GFN1-xTB (tight binding) run on orthorhombic Si₃C (No. 44), -4.5% biaxial strain in the (001) plane (remark: without LO-TO splitting) finished: highest-frequency Γ mode without LO–TO splitting = 651 cm⁻¹